DFT results

CoAl (cobalt aluminide) (space group Pm-3m), suspended (100)-oriented film, 0.42 nm in thickness,, 3 atomic layers, both faces Al-terminated by GGA-PBEsol (remark: not checked against measurements) -> formation energy per atom relative to the bulk compound at 0 K (chemical potential of excess atoms taken from aluminum metal) 0.474 eV/atom, surface energy per nominal area at 0 K (excess atoms referenced to Al metal) 1.43 J/m2
gas-phase dissociative electron attachment e⁻ + SiMe2(NiPr2) → SiMe2⁻ + NiPr2 by PBE0-D3(BJ)//ωB97X-D3(BJ) (remark: not checked against measurements) -> E<sub>th</sub> (thermochemical, 0 K) 2.30 eV
InGaZnO4 (space group P2/m), Pt on Ga's site, Ga and Zn ordered in rows, charge +2, spin 1/2, about C1 symmetry, nucleus: Zn with 4 O at 1.94 to 2.10 Å, 3.51 Å from the atom with the most spin by HSE -> ⁶⁷Zn electric quadrupole coupling e²qQ/h 27.4 MHz, η 0.26, Voronoi spin population of the atom 0.009 electrons, p-orbital spin population in the atom's PAW sphere 0.003 electrons, atomic d spin population ρ<sub>d</sub> (PAW sphere) 0.007 electrons
zinc-blende SiGe, B–H complex (B<sub>Ge</sub>–H<sub>i</sub>), an ordered alloy, in its lowest form at each charge by DD-r2SCAN (remark: the pair may not be bound; not checked against measurements) -> defect relaxation volume in charge state -2 at E<sub>F</sub> = E<sub>VBM</sub> -19.0 Å³, relaxation volume for q = -2, E<sub>F</sub> at the CBM -13.7 Å³, biaxial strain coefficient of the defect formation energy ((001) plane, tensile positive), lowest value over all orientations, charge state -2, Fermi energy at the valence-band edge 122 meV/%, largest (most positive) strain derivative of the formation energy among defect orientations, (001) biaxial tension, charge state -2, Fermi level at the valence band maximum 139 meV/%, strain derivative of the defect formation energy for uniaxial stress along [110] (tensile strain positive), charge state -2, E<sub>F</sub> at the VBM, minimum over defect orientations 58 meV/%, maximum strain derivative of the defect formation energy over orientations, uniaxial tension along [110], charge state -2, Fermi level at the VBM 69 meV/%